## α-GeTe, substitutional beryllium impurity at the germanium site
r2SCAN+rVV10 results
Bader charge of the Be atom (defect charge 0): 1.55 e